Compound	Symmetry	Method	Electron band mass [m_e]
Al₄BP₅	I4̄m2, no. 119	EV93	0.43